DFT results

HSE06 on r2SCAN geometries run on non-crystalline Ga-Zn oxide of metal composition Ga:Zn = 2:1, H atom (neighbours Zn at 1.77 Å (which has 4 O), Ga at 1.95 Å (4 O); nearest O at 2.10 and 2.25 Å) with the most spin in its sphere at an O vacancy holding two H (charge +1; as two H on metals; the missing O was bonded to 2 Ga and 2 Zn; nearest metals Ga at 2.2 Å, Zn at 2.4 Å, Ga at 2.4 Å, Zn at 2.6 Å and Ga at 3.6 Å) (remark: a learned potential made the glass; this form is never the stable one in HSE06) finished: Fermi contact term of the ¹H hyperfine interaction = 936 MHz, ¹H hyperfine interaction along the principal axis of weakest coupling = 933 MHz, ¹H hyperfine coupling tensor principal component (intermediate in magnitude) = 937 MHz, principal ¹H hyperfine coupling constant of greatest magnitude = 940 MHz
r2SCAN run on calcium- and hafnium-codoped wurtzite AlN, with 8.33% and 8.33% of cation sites occupied, respectively, (0001) film, εxx = εyy = -2%, single SQS cell (Al₄₀Ca₄Hf₄N₄₈) (remark: the same calculation in r2SCAN+rVV10 missed its lab check) finished: basal-plane high-frequency permittivity ε∞,11, 3 ∥ c = 4.56, high-frequency dielectric constant parallel to the c axis = 4.81
HSE06 ΔSCF run on SiO₂ on 4H-SiC(0001) and (000-1) (model 2), mean line of the regular O atoms inside the amorphous SiO2 in a stack (remark: one small model of the interface) finished: EB(O 1s) relative to E_VBM(4H-SiC), calibrated to one measured peak = 530.98 eV
harmonic transition-state theory on r2SCAN+rVV10//rev-vdW-DF2 run on the reaction SiF2CH3* → SiFCH3* + F* on Si-terminated CoSi2(111) (remark: the same calculation in rev-vdW-DF2 missed its lab check on barriers) finished: log₁₀ of the forward rate constant kf (s⁻¹) at 200 °C = 7.4, log₁₀ of the forward rate constant kf (s⁻¹) at 300 °C = 8.3, log₁₀ of the forward rate constant kf (s⁻¹) at 400 °C = 8.9, log10 of the reverse rate constant in s⁻¹ at 300 °C, per site at unit coverages = 10.4
r2SCAN+rVV10 run on silanol-terminated SiO₂ (α-cristobalite, (101) face) with 4.9 single ≡Si–OH sites per nm², C atom (in a molecule with no bond to the surface; bonded to H, 2 C and Ru; C-C 1.44 to 1.52 Å, C-Ru 2.16 Å; one of 4 alike) of intact adsorbed (benzene)(1,3-cyclohexadiene)ruthenium, 0.61 nm⁻² coverage finished: C–H bond length = 1.09 Å, perpendicular height above the outermost heavy atom of the adsorbate-free substrate = 1.9 Å
RPBE//r2SCAN+rVV10 run on initially clean wurtzite ZnO(10-10) surface after adsorption of 8.9 H atoms per nm², removal of one surface atom as H2O(g), in-plane supercell area: 1.34 nm2 (remark: not checked against measurements; an upper bound) finished: removal energy at the easiest site found, with any ligands taken from the surface = 0.84 eV
r2SCAN-D4//ωB97X-D3(BJ) run on gaseous SbCl2(OEt), name: dichloro(ethoxo)antimony (remark: not checked against measurements) finished: vertical ionization potential = 9.93 eV, adiabatic electron affinity = 1.53 eV, negative-ion vertical detachment energy = 3.14 eV
ωB97M-V/SMD//B3LYP-D4 run on aqueous-phase hydrolysis of the Si-O linkage by water in the SiF₃-OSi(OH)₂F cluster representing SiO₂, in pure water, 3 extra waters treated explicitly, associative pathway other than the most favorable one found (remark: this method missed its lab check) finished: ΔG‡(25 °C, largest rise from reactants or any earlier minimum) = 28.3 kJ/mol
r2SCAN ΔSCF on r2SCAN+rVV10 geometries run on bare RuAl(110) surface, Cl atom (in Cl3Nb; bonded to Nb, and to Ru of the surface) of reacted NbCl5 (split into Cl3Nb (on Al and Ru) and 2 × Cl (on Al and Ru)), 1.00 nm⁻² coverage (remark: not checked against measurements; other products may be lower) finished: Cl 2p3/2 BE shift (adsorbate-free surface's work function added, ref. average of the inequivalent Nb-bonded Cl atoms in NbCl₅ gas) = -2.35 eV, initial-state part of the Cl 2p3/2 shift (relative to Cl bonded to Nb in gaseous NbCl5, the mean over its unlike such atoms, after adding the adsorbate-free surface's work function) = -0.02 eV, final-state (screening) part of the Cl 2p3/2 shift (relative to Cl bonded to Nb in gaseous NbCl5, the mean over its unlike such atoms, after adding the adsorbate-free surface's work function) = -2.33 eV
r2SCAN-D4/SMD//B3LYP-D4 run on aqueous-phase Si–C bond cleavage by H2O in a Si(OH)₃-CH₃ cluster model of low-k organosilicate glass, 3 additional explicit water molecules, pure water, associative mechanism (remark: this method missed its lab check) finished: ΔG‡(25 °C, largest rise from reactants or any earlier minimum) = 185.5 kJ/mol, log10 of the reaction rate per bond in 1/s from the Eyring equation for pure water at 25 °C = -19.7
r2SCAN run on amorphous In-Zn oxide (In:Zn = 1:3), O atom (neighbours Zn at 1.94 Å (which has 4 O), Zn at 1.97 Å (4 O), In at 2.29 Å (5 O), In at 2.47 Å (6 O); 1.57 Å from the defect) at an O vacancy holding one H (charge -1; as H on metal; the missing O was bonded to 2 In and 2 Zn; nearest metals Zn at 1.8 Å, In at 2.0 Å, In at 2.3 Å, Zn at 2.4 Å and Zn at 3.3 Å) (remark: such values missed their lab check; a learned potential made the glass; it may ionize in a larger cell; metals trap two of the electrons, and in HSE06 such forms are almost never as stable as charge +1) finished: electric quadrupole coupling constant C_Q of the O-17 nucleus = 1.77 MHz, electric field gradient asymmetry parameter = 0.64
HSE06-D3(BJ)//r2SCAN+rVV10 run on amorphous InGaZnO₄ with 6.9 OH/nm², reaction O-InCl2* + H2O → O-InCl(OH)* + HCl (co-reactant's ligand exchange; following O-H* + InCl3 → O-InCl2* + HCl; the grafted In is bonded to three O of the surface), 1.16 nm² simulation cell (remark: r2SCAN+rVV10 missed its lab check on barriers; a higher saddle may lie on the way; a lower path may exist; no saddle was found; one patch of a glass that a learned potential made) finished: surface reaction barrier from the adsorbed reactant, E_act = 1.71 eV
r2SCAN run on Zr2Si (I4/mcm), Zr on Si's site paired with one Si vacancy (remark: not checked against measurements; a lower path may exist) finished: activation volume of migration in the basal plane = 17.1 Å³, Vineyard prefactor of the jump rate, basal-plane hop = 120 THz, modulus of the saddle-point imaginary phonon frequency for migration perpendicular to the c axis = 3.8 THz
PBE0-D3(BJ)/SMD//B3LYP-D4 run on the aqueous cleavage of the Si-O bond of Si(CH3)2F-OSiH3 (a cluster model of a low-k organosilicate) by HF with H3O⁺, 3 further explicit waters, etchant at 1 mol/L, its parts already together, direct path with no adduct (remark: this method missed its lab check; a lower path may exist) finished: ΔG‡(25 °C, largest rise from reactants or any earlier minimum) = 92.4 kJ/mol, log₁₀(k_TST/s⁻¹) per bond (25 °C, [preassociated etchant] = 1 M) = -3.4
r2SCAN+rVV10//rev-vdW-DF2 run on reaction TaBr* → Ta* + Br* on N-terminated ε-TaN(10-11) (remark: the same calculation in rev-vdW-DF2 missed its lab check) finished: forward activation barrier from the adsorbed reactant = 0.61 eV
r2SCAN+rVV10 run on β-Si₃N₄(0001) surface terminated with 6.0 NH₂ and 6.0 NH per nm², gain peak (mostly the antisymmetric deformation of CH3 bonded to N) in the infrared difference spectrum (after less before, reacting groups only, field normal to the surface, 20 cm-1 line width) of the step N-H* + Hf(NMe2)4 → N-Hf(NMe2)3* + HNMe2, slab model with a cell area of 1.5 nm² (remark: such values missed their lab check in r2SCAN+rVV10; the product may have lower forms) finished: harmonic frequency = 1499 cm-1